Calculated properties

[LC-ωPBE-D3(BJ)/SMD//B3LYP-D4] the aqueous oxidation of the Si-Si bond of Si(OH)3-SiH2F (a cluster model of silicon) by H2O2, 3 further explicit waters, etchant at 1 mol/L, multistep oxidation (remark: this method missed its lab check; in ωB97M-V/SMD it lies below a neighboring minimum, so is no barrier from that side): Gibbs energy of activation for TS1 measured from the separated reactants (Si-O formation and H transfer, 25 °C) = 32.2 kJ/mol